1. Al1 N6 Sc5 (C2/m): SevenNet-0+D3(BJ) (machine-learned potential) lowest zone-center optical phonon frequency (negative if imaginary) 133.1 cm⁻¹
2. Ba2 Ce1 S6 W1 (P4/mmm): PET-OMat-S (machine-learned potential) lowest zone-center optical phonon frequency (negative if imaginary) -110.8 cm⁻¹